[DFT (r2SCAN)] CdZn3Be2Se2S2Te2 (P1): density = 4.980 g/cm³, mean distance to the nearest neighbour = 2.322 Å, lattice constant a = 6.886 Å, lattice constant b = 6.889 Å, lattice constant c = 6.891 Å, mean distance from Se to its 4 nearest neighbours = 2.444 Å
[DFT (r2SCAN)] Ru2Pd2Ca2SiGe3 (C2): density = 6.901 g/cm³, mean distance to the nearest neighbour = 2.566 Å, lattice constant a = 5.851 Å, lattice constant b = 10.41 Å, lattice constant c = 5.856 Å, β of the conventional cell = 90.28 °
[DFT (r2SCAN)] NbW4 (I4/m): density = 16.92 g/cm³, mean distance to the nearest neighbour = 2.752 Å, lattice constant a = 7.142 Å, lattice constant c = 3.186 Å, mean distance from the Nb site to its 8 nearest neighbours = 2.780 Å
[DFT (PBEsol)] Ga8AsN7 (P3m1): density = 6.066 g/cm³, mean distance to the nearest neighbour = 1.983 Å, lattice constant a = 6.569 Å, lattice constant c = 5.353 Å, mean distance from N to its 4 nearest neighbours = 1.980 Å, mean distance from As to its 4 nearest neighbours = 2.280 Å
[DFT (r2SCAN)] ScO2 (P-1): density = 3.892 g/cm³, mean distance to the nearest neighbour = 1.906 Å, lattice constant a = 3.483 Å, lattice constant b = 5.236 Å, lattice constant c = 6.076 Å, mean distance from the Sc site to its first shell of neighbours = 2.168 Å
[hybrid DFT (HSE06)] AgLiY2Sr2Se6 (Amm2): density = 5.128 g/cm³, mean distance to the nearest neighbour = 2.696 Å, lattice constant a = 10.69 Å, lattice constant b = 4.166 Å, lattice constant c = 13.69 Å, mean distance from the Li site to its 4 nearest neighbours = 2.495 Å
[DFT (r2SCAN)] MgSn2Se2Te (P3m1): density = 5.564 g/cm³, mean distance to the nearest neighbour = 2.917 Å, lattice constant a = 4.235 Å, lattice constant c = 10.52 Å, mean distance from the Mg site to its 6 nearest neighbours = 2.919 Å
[DFT (r2SCAN)] SnPd2Rh (P4/mmm): density = 11.49 g/cm³, mean distance to the nearest neighbour = 2.773 Å, lattice constant a = 3.921 Å, lattice constant c = 4.085 Å, mean distance from the Pd site to its 12 nearest neighbours = 2.812 Å
[DFT (r2SCAN)] Hf2As (I4/mmm): density = 12.28 g/cm³, mean distance to the nearest neighbour = 2.876 Å, lattice constant a = 3.488 Å, lattice constant c = 9.602 Å, mean distance from the As site to its 10 nearest neighbours = 2.965 Å
[DFT (r2SCAN)] ZnAg3 (I4/mmm): density = 9.805 g/cm³, mean distance to the nearest neighbour = 2.845 Å, lattice constant a = 4.023 Å, lattice constant c = 8.140 Å, mean distance from the Zn site to its 12 nearest neighbours = 2.856 Å
[DFT (r2SCAN)] PdTaGe (P-62m): density = 12.66 g/cm³, mean distance to the nearest neighbour = 2.552 Å, lattice constant a = 6.533 Å, lattice constant c = 3.833 Å, mean distance from the Pd site to its 12 nearest neighbours = 2.815 Å
[DFT (PBEsol)] LaGeAl (P63/mmc): density = 5.779 g/cm³, mean distance to the nearest neighbour = 2.739 Å, lattice constant a = 4.272 Å, lattice constant c = 8.672 Å, mean distance from the Ge site to its 3 nearest neighbours = 2.467 Å
[DFT (r2SCAN)] Bi3Au4Ca4As (Imm2): density = 8.928 g/cm³, mean distance to the nearest neighbour = 2.856 Å, lattice constant a = 4.667 Å, lattice constant b = 16.01 Å, lattice constant c = 8.214 Å, mean distance from the Bi site to its 3 nearest neighbours = 2.826 Å
[DFT (r2SCAN)] Sb3Al3N2As4 (P3m1): density = 4.758 g/cm³, mean distance to the nearest neighbour = 2.339 Å, lattice constant a = 3.954 Å, lattice constant c = 19.95 Å, mean distance from the Sb site to its first shell of neighbours = 2.480 Å
[DFT (r2SCAN)] AgNa2LiI4 (I-42m): density = 3.563 g/cm³, mean distance to the nearest neighbour = 2.867 Å, lattice constant a = 6.702 Å, lattice constant c = 13.87 Å, mean distance from Ag to its 4 nearest neighbours = 2.872 Å, mean distance from Na to its 4 nearest neighbours = 3.047 Å
[DFT (r2SCAN)] AsSeO (I4/mmm): density = 5.677 g/cm³, mean distance to the nearest neighbour = 2.208 Å, lattice constant a = 3.666 Å, lattice constant c = 14.79 Å, mean distance from the As site to its 4 nearest neighbours = 2.149 Å
[DFT (r2SCAN)] Au2Na3I (P4/mmm): density = 6.519 g/cm³, mean distance to the nearest neighbour = 3.147 Å, lattice constant a = 3.743 Å, lattice constant c = 10.73 Å, mean distance from the Na site to its 14 nearest neighbours = 3.408 Å
[DFT (r2SCAN)] TiMnCoSn (F-43m), +3% biaxial strain in the (001) plane: density = 8.188 g/cm³, mean distance to the nearest neighbour = 2.645 Å, shortest distance from Mn to its first shell of neighbours = 2.645 Å, longest distance from Mn to its first shell of neighbours = 2.645 Å, strain normal to the (001) plane = -1.865 %
[DFT (r2SCAN)] Cu2Na4PSb (Amm2): density = 3.522 g/cm³, mean distance to the nearest neighbour = 2.650 Å, lattice constant a = 5.317 Å, lattice constant b = 8.991 Å, lattice constant c = 7.333 Å, mean distance from the Cu site to its 4 nearest neighbours = 2.509 Å
[DFT (r2SCAN)] Al3AgNi2 (P4/mmm): density = 6.425 g/cm³, mean distance to the nearest neighbour = 2.527 Å, lattice constant a = 2.872 Å, lattice constant c = 9.597 Å, mean distance from the Ni site to its 8 nearest neighbours = 2.478 Å
[DFT (r2SCAN)] cubic CdSe (F-43m), under uniaxial strain of +2% in the [110] direction: density = 5.469 g/cm³, mean distance to the nearest neighbour = 2.660 Å, shortest distance from Cd to its first shell of neighbours = 2.660 Å, longest distance from Cd to its first shell of neighbours = 2.666 Å, mean transverse strain = -0.735 % [experimental value: unstrained CdSe (zinc blende, F-43m): density = 5.66 g/cm³]
[DFT (PBEsol)] AlGaSc2N4 (I-4): density = 4.025 g/cm³, mean distance to the nearest neighbour = 1.962 Å, lattice constant a = 4.681 Å, lattice constant c = 9.139 Å, mean distance from the Sc site to its 4 nearest neighbours = 2.086 Å
[DFT (r2SCAN)] MoSe3 (P6322): density = 5.919 g/cm³, lattice constant a = 6.299 Å, lattice constant c = 5.435 Å
[DFT (r2SCAN)] Al2CuPt (Cmme): density = 9.444 g/cm³, mean distance to the nearest neighbour = 2.581 Å, lattice constant a = 5.414 Å, lattice constant b = 7.674 Å, lattice constant c = 5.292 Å, mean distance from the Pt site to its 14 nearest neighbours = 2.820 Å
[hybrid DFT (HSE06)] Zn2Cd2SnTe5 (R3m): density = 5.353 g/cm³, mean distance to the nearest neighbour = 2.764 Å, lattice constant a = 4.499 Å, lattice constant c = 59.05 Å, mean distance from the Sn site to its 4 nearest neighbours = 3.116 Å
[hybrid DFT (HSE06)] BaSr5SPo3Te2 (Cm): density = 5.438 g/cm³, mean distance to the nearest neighbour = 3.284 Å, lattice constant a = 20.74 Å, lattice constant b = 4.736 Å, lattice constant c = 9.521 Å, β of the conventional cell = 103.4 °
[DFT (PBEsol)] TaRh (P2/m): density = 15.28 g/cm³, mean distance to the nearest neighbour = 2.730 Å, lattice constant a = 4.817 Å, lattice constant b = 2.822 Å, lattice constant c = 7.047 Å, β of the conventional cell = 105.0 °
[r2SCAN+rVV10] CdO (Fm-3m): density = 8.281 g/cm³, mean distance to the nearest neighbour = 2.344 Å, lattice constant a = 4.687 Å, mean distance from the Cd site to its 4 nearest neighbours = 2.344 Å [experimental value: density = 8.27 g/cm³ (halite, calculated from molar volume), a = 4.695 Å (298 K)]
[DFT (r2SCAN)] Sn2Ag3CuY4 (Cm): density = 7.043 g/cm³, mean distance to the nearest neighbour = 2.831 Å, lattice constant a = 8.932 Å, lattice constant b = 7.221 Å, lattice constant c = 7.505 Å, β of the conventional cell = 107.3 °
[hybrid DFT (HSE06)] Pb2SeS3 (Pm): density = 5.639 g/cm³, mean distance to the nearest neighbour = 2.353 Å, lattice constant a = 5.312 Å, lattice constant b = 4.422 Å, lattice constant c = 7.396 Å, β of the conventional cell = 92.20 °
[DFT (r2SCAN)] Cu2RuTi (P4/mmm): density = 8.889 g/cm³, mean distance to the nearest neighbour = 2.505 Å, lattice constant a = 3.543 Å, lattice constant c = 4.109 Å, mean distance from the Cu site to its 12 nearest neighbours = 2.643 Å
[DFT (r2SCAN)] Cu3SbS4 (P-43m): density = 4.720 g/cm³, mean distance to the nearest neighbour = 2.308 Å, lattice constant a = 5.372 Å, mean distance from the Sb site to its 4 nearest neighbours = 2.454 Å [experimental value: Cu3SbS4 (famatinite, I-42m): density = 4.52 g/cm³ (given as specific gravity)]